First-principles data

We ran r²SCAN on a Si dangling bond (backed by two Si and one Ge, a model of the Pb1 centre) near the interface of SiO$_{2}$ on pseudomorphic Si$_{0.5}$Ge$_{0.5}$(001) with the in-plane lattice constant of Si (1.0 Å into the Si0.5Ge0.5 from interface 1, total charge 0, reaction: Si• + HF → Si-F + H) (remark: one path at one site in one model; the released atom ends up bonded, not free; not checked against measurements) and found that its initial-state energy relative to the isolated neutral dangling bond and gas-phase HF is -0.25 eV and its final-state energy, E$_{FS}$, with the bare neutral dangling bond and HF in the gas phase as the energy zero is -0.07 eV.
We ran r²SCAN+rVV10 on a Ga dangling bond (backed by two As and one O) near the interface of Al2O3 on Ga-terminated GaAs(001) (0.8 Å into the GaAs from interface 1, the upper cation-terminated (001) face of GaAs against Al2O3, total charge 0, reaction: among the atoms of Ga• + HF, a step that breaks As-Ga, Al-O and F-H and forms Al-F) (remark: one path at one site in one model; the start is hardly a minimum; not checked against measurements) and found that its initial-state energy relative to the isolated neutral dangling bond and gas-phase HF is -0.30 eV.